{"formula": "bare (110) face of RuAl", "case": "surface Ru atom (bonded to 6 Al and 4 Ru, and to C of the adsorbate; 0.1 Å above the adsorbate-free surface's top heavy atom; one of 4 alike) beside intact adsorbed MgCp2, coverage 1.00 per nm²", "xc": "r²SCAN ΔSCF on r²SCAN+rVV10 geometries", "remark": "its lab check passed, but had no case like this; partly dissociated, with a bond stretched by over 18%; its calibration, in a metal, may not carry over; at best metastable, as a reacted form is lower", "core-level Ru 3d5/2 binding energy (from the Fermi level, calibrated to one measured line) [eV]": 278.62}
{"formula": "α-Al2O3", "case": "Ca(Al)-Mg(Al) associate, in its lowest form at each charge", "xc": "HSE06 hybrid DFT", "remark": "the supercell may bias an open shell's anisotropy; not checked against measurements", "lowest principal value of the elastic dipole (positive if it expands the crystal) (charge -1, Fermi level at the valence band top) [eV]": 17.1, "middle principal value of the elastic dipole (positive if it expands the crystal) (charge -1, Fermi level at the valence band top) [eV]": 28.4, "highest principal value of the elastic dipole (positive if it expands the crystal) (charge -1, Fermi level at the valence band top) [eV]": 35.2}
{"formula": "In-Ga-O in the amorphous phase (In:Ga at. ratio 3:1)", "case": "O atom (neighbours In at 2.05 Å (which has 4 O), In at 2.11 Å (6 O), In at 2.13 Å (4 O); 2.97 Å from the defect) at an O vacancy with one H 3.7 Å away (charge -1; as H on metal; the missing O was bonded to 2 In and 1 Ga; the metals nearest to the vacant site are In at 2.0 Å, In at 2.0 Å, In at 3.4 Å, In at 3.4 Å and In at 3.5 Å)", "xc": "LAK ΔSCF on r²SCAN geometries", "remark": "not checked against measurements; a learned potential made the glass; metals trap two of the electrons, and in HSE06 such forms are almost never as stable as charge +1; without the cell's charged background, about 0.2 eV higher per unit of positive charge", "core-level O 1s binding-energy shift (relative to its element's mean in the defect-free film) [eV]": -0.72}
{"formula": "H transfer from adsorbed Si3H8 to the surface, leaving adsorbed SiH3SiH2SiH2, on Si-terminated C54-TiSi2(111) already bearing 4.4 CH3CH(CH3)O per square nanometer", "case": "1.36 nm² cell", "xc": "RPBE//rev-vdW-DF2", "remark": "the layer has a lower arrangement that the search missed; the saddle has no imaginary mode on a rigid slab; the surface itself rearranges; counts from the reactant's rearranged layer; the top may be too high, as its layer is in a higher form than the reactant's; the search may have missed a lower arrangement of the layer; the barrier may be too low, as DFT didn't follow the whole path; it binds differently on the clean surface", "energy of the transition state less that on the clean surface, both relative to the gas [eV]": 3.02}
{"formula": "cubic BAs", "sg": "F-43m", "case": "point defect Co(i), charge +1, 2 unpaired electrons, no free-carrier scattering, 1e20 defects/cm³", "xc": "r²SCAN + T-matrix and Boltzmann transport", "remark": "this method missed its lab check on dopants that give free carriers; leaves out scattering by the defect's spin or reorientation", "lattice thermal conductivity at 300 K (with only the defect's force-constant change, as if it had no mass) [W/(m K)]": 188}
{"formula": "transition state of the gas-phase oxidative addition Ru(tmm)(CO)2 + H2S → RuH(tmm)(SH)(CO)2", "case": "triplet path; tmm: trimethylenemethane", "xc": "ωB97X-D3(BJ)", "magnitude of the imaginary frequency [cm-1]": 617, "total Hirshfeld charge on the first reactant's atoms [e]": 0.02, "net spin population on the first reactant's atoms": 1.57}
{"formula": "Ge DB backed by three Ge atoms near the Ge(110)/GeO2 interface", "case": "0.7 Å into the Ge from interface 2", "xc": "TASK", "remark": "one site in one model; shallow levels aren't counted", "stable charge with the Fermi level at the VBM of Ge [e]": 0.00, "stable charge with the Fermi level at the CBM of Ge [e]": -1}
{"formula": "amorphous Ga-Zn oxide (Ga:Zn = 1:5)", "case": "Zn atom (bonded to 4 O; 3.31 Å from the defect) at an O vacancy (charge +2; the missing O was bonded to 1 Ga and 2 Zn; nearest metals Zn at 2.2 Å, Zn at 2.3 Å, Ga at 2.7 Å, Ga at 3.1 Å and Zn at 3.3 Å)", "xc": "r2SCAN meta-GGA", "remark": "not checked against measurements; a learned potential made the glass; includes a lasting rearrangement of the glass; without the cell's charged background, about 0.2 eV higher per unit of positive charge; with the core hole its sign may differ", "initial-state Zn 1s binding-energy shift (relative to its element's mean in the defect-free film) [eV]": 0.32, "initial-state Zn 1s binding-energy shift (relative to the same atom without the defect) [eV]": 0.03}
{"formula": "amorphous Ga-Zn oxide (Ga:Zn = 1:1)", "case": "Ga atom (bonded to 4 O; 3.52 Å from the defect) at interstitial H (charge -1; as a hydroxyl; nearest metals Ga at 2.4 Å, Ga at 2.6 Å, Zn at 2.7 Å, Ga at 2.8 Å and Ga at 2.8 Å)", "xc": "r2SCAN meta-GGA", "remark": "not checked against measurements; a learned potential made the glass; metals trap two of the electrons; without the cell's charged background, about 0.2 eV higher per unit of positive charge; with the core hole its sign may differ", "initial-state Ga 1s binding-energy shift (relative to its element's mean in the defect-free film) [eV]": -0.12, "initial-state Ga 1s binding-energy shift (relative to the same atom without the defect) [eV]": 0.04}
{"formula": "pristine molybdenum (110) substrate", "case": "C atom (bonded to H, 2 C and Co; one of 3 alike) of intact adsorbed CoCp2, coverage 0.89 per nm²", "xc": "RPBE ΔSCF on r²SCAN+rVV10 geometries", "remark": "its lab check passed, but had no case like this; partly dissociated, with a bond stretched by over 18%", "core-level C 1s binding energy (from the Fermi level, calibrated to one measured line) [eV]": 284.08}
{"formula": "a-In–Ga–Zn–O with cation ratio In:Ga:Zn = 1:4:1", "case": "In atom (bonded to 5 O; 3.89 Å from the defect) at an O vacancy holding one H (charge +1; as H on metal; the missing O was bonded to 1 In and 2 Ga; nearest metals Ga at 2.0 Å, In at 2.1 Å, Ga at 2.2 Å, Ga at 3.1 Å and In at 3.6 Å)", "xc": "r2SCAN meta-GGA", "remark": "not checked against measurements; a learned potential made the glass; without the cell's charged background, about 0.2 eV higher per unit of positive charge; with the core hole its sign may differ", "initial-state In 1s binding-energy shift (relative to its element's mean in the defect-free film) [eV]": 0.11, "initial-state In 1s binding-energy shift (relative to the same atom without the defect) [eV]": -0.02}
{"formula": "wurtzite GaN", "sg": "P63mc", "case": "Fe on Ga's site next to interstitial N, net spin 3 μB at charge +1 and 4 μB at charge 0, in a metastable form at charge +1", "xc": "r²SCAN + one-dimensional multiphonon theory with HSE06 coupling", "remark": "may be a broken-symmetry spin state; such values missed their lab check badly, and real capture can be far faster", "direct multiphonon capture cross-section at 300 K (hole capture at charge 0) [cm²]": 3.6e-17}
{"formula": "Zn4SeS3", "sg": "P-43m", "case": "As on S's site, an ordered alloy", "xc": "r²SCAN with HSE06 band edges + a polaron self-interaction correction", "remark": "may be too deep; the host's gap may be too narrow; this method missed its lab check", "transition level above valence band (0/-1) [eV]": 1.11, "transition level below conduction band (0/-1) [eV]": 1.92}
{"formula": "Ag in place of one Ni atom 5.2 Å below the ferromagnetic Ni(100) surface", "xc": "r²SCAN+rVV10 on rescaled rev-vdW-DF2 geometries", "remark": "the same calculation in rev-vdW-DF2 missed its lab check on pure metals", "substitution energy (Ag taken from solid Ag, Ni returned to ferromagnetic solid Ni) [eV]": 1.28}
{"formula": "Si", "case": "Se(Si)-F(i) associate, charge 0, spin 1/2, about Cs symmetry, nucleus: Si with 4 Si at 2.36 Å, 4.46 Å from the atom with the most spin, mean of 6 alike", "xc": "r²SCAN on HSE06 geometries", "remark": "probably depends on the cell's size; sensitive to the k-mesh; the isotropic part lacks core polarization", "isotropic ²⁹Si hyperfine coupling a [MHz]": -18.5, "axial ²⁹Si hyperfine coupling b (A∥ = a + 2b) [MHz]": -0.16}
{"formula": "Ga-Zn-O in the amorphous phase (Ga:Zn at. ratio 2:1)", "case": "O atom (bonded to 2 Ga and 1 Zn; 3.11 Å from the defect) at an O vacancy (charge 0; the missing O was bonded to 2 Ga and 1 Zn; nearest metals Ga at 1.7 Å, Zn at 1.7 Å, Ga at 2.4 Å, Ga at 3.2 Å and Ga at 3.5 Å)", "xc": "LAK on r²SCAN geometries", "remark": "such values missed their lab check; a learned potential made the glass", "quadrupole coupling C_Q of ¹⁷O [MHz]": 5.74}
{"formula": "m-HfO2", "case": "S(O)-H(i) associate, on the O site with 3 Hf neighbours at a mean 2.08 Å, net spin 1 μB at charge 0 and 0 μB at charge -1", "xc": "HSE06 + one-dimensional multiphonon theory", "remark": "one charge is never the lowest (negative U); depends on where the coupling is taken; such values missed their lab check badly, and real capture can be far faster", "direct multiphonon capture cross-section at 300 K (electron capture at charge 0) [cm²]": 4.1e-16, "direct multiphonon capture cross-section at 150 K (electron capture at charge 0) [cm²]": 1.4e-16, "direct multiphonon capture cross-section at 450 K (electron capture at charge 0) [cm²]": 8.6e-16, "direct multiphonon capture coefficient at 300 K (electron capture at charge 0) [cm³/s]": 3.8e-09, "activation energy of the capture cross-section near 300 K (electron capture at charge 0) [eV]": 0.05}
{"formula": "beta-Ga2O3", "sg": "C2/m", "case": "N(O)-V(O) associate, on the O site with 4 Ga neighbours at a mean 2.01 Å and the O site with 3 Ga neighbours at a mean 1.87 Å, net spin 1 μB at charge 0 and 0 μB at charge -1, in a metastable form at charge 0", "xc": "HISS", "remark": "one charge is never the lowest (negative U); such values missed their lab check", "emission width at 0 K (electron capture at charge 0) [eV]": 0.56}
{"formula": "AlN", "case": "point defect Co(Al), charge 0, spin 2, about Cs symmetry, nucleus: Co with 4 N at 1.93 to 1.96 Å, part of the defect and with the most spin", "xc": "r²SCAN on HSE06 geometries", "remark": "not checked against measurements", "quadrupole coupling eQVzz/h of ⁵⁹Co [MHz]": 182}
{"formula": "Si0.5Ge0.5(100)-(2×1), with one Cl on each dimer atom", "case": "one impact of a neutral 50 eV Ar atom, incident at 75° from the normal, on a line that passes 1.85 Å from Cl 1.9 Å above the top and 1.08 Å from Cl 2.0 Å above the top, slab at 0 K, depths below the host's highest atom, negative above it", "xc": "r²SCAN molecular dynamics", "remark": "one trajectory, not a mean", "distance from the projectile to its nearest atom (at 180.9 fs) [Å]": 3.92}
{"formula": "erbium-doped Hf0.5Zr0.5O2 in the polar Pca2_1 phase, Er on 6.25% of cation sites with compensating V_O on 1.56% of O sites", "case": "clamped to the polar phase's (001) plane at -2% biaxial strain, in its own lowest orientation, one quasi-random Hf15Zr15Er2O63 cell", "xc": "DFT-LDA", "remark": "not checked against measurements", "shortest edge of the pseudocubic cell [Å]": 4.911, "middle edge of the pseudocubic cell [Å]": 5.102, "longest edge of the pseudocubic cell [Å]": 5.230}
{"formula": "single niobium adatom at an A-type step, with its square microfacet, on Pd(111)", "xc": "transition-state theory on PBEsol", "remark": "the same calculation in r2SCAN+rVV10 missed its lab check on barriers; the adatom is metastable, as it's lower once it enters or rearranges the surface; the prefactor is assumed, and may be tenfold off; only a scale, as the barrier is under 3 kT", "rate per path of hopping on the terrace (25 °C) [s⁻¹]": 2.5e+11, "rate per path of hopping on the terrace (100 °C) [s⁻¹]": 4.4e+11, "rate per path of hopping on the terrace (250 °C) [s⁻¹]": 8.3e+11, "rate per path of hopping on the terrace (400 °C) [s⁻¹]": 1.2e+12}
{"formula": "Hf-doped α-Ga2O3 (R-3c) with 3.12% of the Ga sites substituted (1.3×10²¹ cm⁻³)", "case": "periodic array of neutral dopants, at the undoped r2SCAN lattice, no spin-orbit coupling", "xc": "HSE06 on r²SCAN geometries", "remark": "this method missed its lab check", "calculated change in the band gap on doping (between the host-like band edges) [eV]": -0.011}
{"formula": "Ir(acac)(CO)2(a) → Ir(acac)(CO)(a) + CO(a) over Ir(211) carrying a preadsorbed B layer of 2.2 per nm²", "case": "1.82 nm² cell, acac: acetylacetonate", "xc": "harmonic transition-state theory on RPBE//rev-vdW-DF2", "remark": "may be too fast, as any rise to the separated fragments isn't counted", "log10 of the forward rate constant in s⁻¹ (200 °C)": 8.4, "log10 of the forward rate constant in s⁻¹ (300 °C)": 9.2, "log10 of the forward rate constant in s⁻¹ (400 °C)": 9.7, "log10 of the reaction probability per collision from the gas (300 °C)": 0.0}